Computed values

With DD-PBE0 on HSE06 geometries, we obtain for interstitial Fe next to interstitial H in diamond cubic Si (Fd-3m) (charge 0, spin 3/2, about Cs symmetry, nucleus: Fe with 9 Si at 2.39 to 2.88 Å, part of the defect and with the most spin) a net spin on the atom (in its Voronoi cell) of 2.507 electrons.